Formula, Symmetry, Case, Method, Remark, Result
tetragonal InCa4Sb, P4/mmm, "neutral In vacancy defect, 24 atoms/cell", TM, -, DOS within ~0.4 eV of EF 0.550 states/eV per atom
hexagonal Ga3RhIr2Zr3, P-62m, -, HISS, -, DOS within ~0.2 eV of EF 0.384 states/eV per atom
tetragonal Pd3Rh, I4/mmm, "(100) face, 5.8 Å thick film", HSE12s, doubtful, work function φ 4.76 eV
Bi2Sb2S3Te3, -, "neutral Bi antisite on the Te site (next to 2 Bi and 1 Sb) in a sheet, 20 atoms/cell", DFT (r2SCAN), "doubtful: the moment doesn't fit the electron count, so bands are partly filled on this k-mesh", theoretical widest gap in the density of states around EF 0.711 eV; theoretical energy gap between occupied and unoccupied states 0.000 eV
hexagonal Nb3S4, P63/m, "substitutional Rh on the Nb site, 1-in-12 replacement", hybrid DFT (HSE06), -, DOS within ~0.4 eV of EF 0.262 states/eV per atom
Pd4Cr, -, "(001) surface slab, approx. thickness 8 Å, V instead of the outermost Cr", DFT (PBEsol), doubtful, work function φ 4.99 eV
tetragonal HgNa2Se2, I4/mmm, "(110) face, 9.0 Å thick film", hybrid DFT (HSE06), -, surface energy 0.13 J/m^2
Ni3Sn-type Pt3U, -, "(0001) face, 9.9 Å thick film", optB86b-vdW+SOC, doubtful: it includes the strain energy of another functional's geometry, surface energy 1.65 J/m^2